Simulation summary

CuNO3 (R-3c) by r2SCAN => copper phonon band centre 114 cm^-1, nitrogen phonon band centre 846 cm^-1, oxygen phonon band centre 464 cm^-1
C14H6AgN7O3 (Cm) by r²SCAN with spin–orbit coupling => Seebeck coefficient α (undoped, direction of maximum σ, T = 900 K) 420 uV/K, Seebeck coefficient S of the undoped material at 900 K along the axis of second-highest conductivity -908 uV/K, intrinsic Seebeck coefficient along the least conductive principal axis at 900 K -970 uV/K